DFT results

Within r2SCAN+rVV10, (diethylamino)trimethylsilane adsorbed on clean Cu(111) (slab cell with a surface area of 0.88 nm²) is found to have a shortest distance from the molecule's H to the surface's Cu of 2.17 Å and a net Bader charge of the adsorbed molecule of -0.03 e.

H2 adsorbed on Cu2O(100) with 5.6 bridging OH per nm² (a model of copper's native oxide), carrying the product of Ru(tmm)(CO)3 → Ru(tmm)(CO)2* + CO (slab cell with a surface area of 1.43 nm²) was studied in r2SCAN+rVV10 (remark: the precursor's own reaction is doubtful), where its shortest distance from the molecule's H to the surface's Cu equals 2.93 Å and its net Bader charge of the adsorbed molecule equals 0.00 e.